Computed values

* Cd2MgO12Sn4Zn in R3: hybrid DFT (HSE06) (remark: doubtful: it includes the strain energy of another functional's geometry) mixing enthalpy with respect to R3 CdZnSn2O6 and R3 CdMgSn2O6 0.570 meV per atom